compound; case; theory; remark; mean internuclear distance r of the bonds taking part in the stretch [angstrom]
H/Si(110); band of the Ge-H stretch of GeH bonded to Ge and two Si (2 modes per cell) at the reacting site before the step H* + H* → H2(g) (at two bonded surface atoms (Ge-H and Ge-H)), supercell cross-section 1.3 nm²; PBEsol; -; 1.548
a-SiO2 surface at a coverage of 4.1 OH/nm²; band of the antisymmetric Si-O stretch of O bonded to two Si (one mode per cell) at the reacting site after the step O-H* + SiCl4 → O-SiCl3* + HCl, supercell cross-section 1.5 nm²; rev-vdW-DF2; "one small patch, and a learned potential made the glass; the product may have lower forms"; 1.619